Calculated properties

At the r2SCAN meta-GGA level, the F_O–N_O center in HZO (HfZrO4) in Pc (polar orthorhombic polymorph, alternating (001) monolayers of Hf and Zr, total charge -2, on oxygen sites with coordination shells [2 × Zr at 2.04–2.16 Å, 1 × Hf at 2.13 Å] and [2 × Hf at 2.12–2.24 Å, 2 × Zr at 2.15–2.26 Å]) (remark: such values missed their lab check) shows a ΔEB(O 1s) w.r.t. perfect bulk (initial-state approx., 1 atom, 2.4 Å from defect center) of -0.19 eV, a ΔEB(O 1s) w.r.t. perfect bulk (initial-state approx., 1 atom, 2.7 Å from defect center) of -0.33 eV, an initial-state O 1s BE shift vs. the perfect crystal (avg. of 2 atoms, 3.0 Å from defect center) of -0.23 eV, a ΔEB(O 1s) w.r.t. perfect bulk (initial-state approx., 1 atom, 3.2 Å from defect center) of -0.18 eV, a ΔEB(O 1s) w.r.t. perfect bulk (initial-state approx., 1 atom, 3.7 Å from defect center) of -0.11 eV and an oxygen 1s initial-state core-level shift (CLS) in binding energy with respect to the pristine crystal, for the one atom with the lower value among 2 inequivalent types 4.0 Å from the center of the defect of -0.44 eV.

According to r2SCAN meta-GGA, the F_O–Va_Al center in alpha-alumina (charge state -2) (remark: such values missed their lab check) has an initial-state O 1s BE shift vs. the perfect crystal (avg. of 2 atoms, 4.4 Å from defect center) of -1.89 eV and a ΔEB(O 1s) w.r.t. perfect bulk (initial-state approx., 1 atom, 4.6 Å from defect center) of -1.89 eV.

At the r2SCAN meta-GGA level, the Ga_In–Va_In center in bixbyite indium oxide (charge state -3, on the In site with 6 O neighbors at 2.18 Å and the In site with 6 O neighbors at 2.13–2.23 Å) (remark: such values missed their lab check) shows a ΔEB(O 1s) w.r.t. perfect bulk (initial-state approx., 1 atom, 3.3 Å from defect center) of -1.78 eV, a ΔEB(O 1s) w.r.t. perfect bulk (initial-state approx., 1 atom, 3.7 Å from defect center) of -0.80 eV, a ΔEB(O 1s) w.r.t. perfect bulk (initial-state approx., 1 atom, 3.8 Å from defect center) of -0.81 eV and a ΔEB(O 1s) w.r.t. perfect bulk (initial-state approx., 1 atom, 4.3 Å from defect center) of -1.82 eV.

At the r2SCAN meta-GGA level, the O_i defect in IGZO (InGaZnO4) in P2/m (row-ordered Ga/Zn, charge state -2) (remark: such values missed their lab check) shows a ΔEB(O 1s) w.r.t. perfect bulk (initial-state approx., 1 atom, 0.0 Å from defect center) of -2.16 eV, an oxygen 1s initial-state core-level shift (CLS) in binding energy with respect to the pristine crystal, for the one atom with the lower value among 2 inequivalent types 2.4 Å from the center of the defect of -1.41 eV, an initial-state chemical shift of the oxygen 1s binding energy, referenced to the perfect lattice, for the atom with the higher value of 2 distinct kinds lying 2.4 Å from the centre of the defect of -1.34 eV, an oxygen 1s initial-state core-level shift (CLS) in binding energy with respect to the pristine crystal, for the one atom with the lower value among 2 inequivalent types 2.5 Å from the center of the defect of -1.48 eV, an initial-state chemical shift of the oxygen 1s binding energy, referenced to the perfect lattice, for the atom with the higher value of 2 distinct kinds lying 2.5 Å from the centre of the defect of -1.17 eV and an initial-state O 1s BE shift vs. the perfect crystal (avg. of 2 atoms, 2.6 Å from defect center) of -0.99 eV.

At the r2SCAN meta-GGA level, the H_i–O_i center in α-quartz silica in P3221 (charge state -1) (remark: such values missed their lab check) shows a ΔEB(O 1s) w.r.t. perfect bulk (initial-state approx., 1 atom, 0.6 Å from defect center) of -2.09 eV, a ΔEB(O 1s) w.r.t. perfect bulk (initial-state approx., 1 atom, 1.7 Å from defect center) of -2.49 eV, a ΔEB(O 1s) w.r.t. perfect bulk (initial-state approx., 1 atom, 2.5 Å from defect center) of -2.22 eV, a ΔEB(O 1s) w.r.t. perfect bulk (initial-state approx., 1 atom, 2.6 Å from defect center) of -1.65 eV, an oxygen 1s initial-state core-level shift (CLS) in binding energy with respect to the pristine crystal, for the one atom with the lower value among 2 inequivalent types 2.7 Å from the center of the defect of -1.95 eV and an initial-state chemical shift of the oxygen 1s binding energy, referenced to the perfect lattice, for the atom with the higher value of 2 distinct kinds lying 2.7 Å from the centre of the defect of -1.01 eV.

At the r2SCAN meta-GGA level, the Y_Hf–H_i center in m-hafnium oxide (charge state 0) (remark: such values missed their lab check) shows a ΔEB(O 1s) w.r.t. perfect bulk (initial-state approx., 1 atom, 1.1 Å from defect center) of 1.37 eV, a ΔEB(O 1s) w.r.t. perfect bulk (initial-state approx., 1 atom, 2.1 Å from defect center) of -0.28 eV, a ΔEB(O 1s) w.r.t. perfect bulk (initial-state approx., 1 atom, 2.2 Å from defect center) of -0.16 eV, a ΔEB(O 1s) w.r.t. perfect bulk (initial-state approx., 1 atom, 2.3 Å from defect center) of -0.28 eV, a ΔEB(O 1s) w.r.t. perfect bulk (initial-state approx., 1 atom, 2.7 Å from defect center) of -0.29 eV and a ΔEB(O 1s) w.r.t. perfect bulk (initial-state approx., 1 atom, 3.0 Å from defect center) of 0.07 eV.

At the r2SCAN meta-GGA level, interstitial N in β-Ga2O3 in C2/m (charge +3) (remark: such values missed their lab check; metastable, as the same atoms form a lower defect) shows an initial-state O 1s BE shift vs. the perfect crystal (avg. of 2 atoms, 4.1 Å from defect center) of 1.42 eV.

According to r2SCAN meta-GGA, the Cd_Zr defect in monoclinic zirconia in P21/c (charge state -2) (remark: such values missed their lab check) has an oxygen 1s initial-state core-level shift (CLS) in binding energy with respect to the pristine crystal, for the one atom with the lower value among 2 inequivalent types 2.2 Å from the center of the defect of -0.75 eV, an initial-state chemical shift of the oxygen 1s binding energy, referenced to the perfect lattice, for the atom with the higher value of 2 distinct kinds lying 2.2 Å from the centre of the defect of -0.67 eV, a ΔEB(O 1s) w.r.t. perfect bulk (initial-state approx., 1 atom, 2.3 Å from defect center) of -0.59 eV, a mean O 1s BE shift vs. defect-free bulk in the initial-state approximation (3 atoms 2.4 Å from the defect centre, lower-valued of 2 groups at this distance) of -0.72 eV, an initial-state chemical shift of the oxygen 1s binding energy, referenced to the perfect lattice, for the atom with the higher value of 2 distinct kinds lying 2.4 Å from the centre of the defect of -0.52 eV and a ΔEB(O 1s) w.r.t. perfect bulk (initial-state approx., 1 atom, 3.6 Å from defect center) of -0.36 eV.